| Crystal | System | Method | Remark | Absolute difference in E_vac between the top and bottom surfaces [eV] |
|---|---|---|---|---|
| free-standing (001) slab of tetragonal (P42/nmc) Hf0.5Zr0.5O2 with 2 cation layers | hkl relative to a 3.6 Å × 3.6 Å × 5.2 Å cell, alternating Hf and Zr cation planes, each surface covered with 2 H2O per 26 Å² cell | PBEsol on r2SCAN+rVV10 geometries | not checked against measurements; the film left that phase as it relaxed, and what it became depends on the search; sensitive to the arrangement of H | 0.01 |
| freestanding ZrO2 membrane with (-111) faces and 5 cation layers, derived from the monoclinic P21/c polymorph | surface loading of 6 H2O for every 44 Å² of each face | PBEsol on r2SCAN+rVV10 geometries | not checked against measurements; some molecules are loosely bound and turn easily; sensitive to the arrangement of H | 0.01 |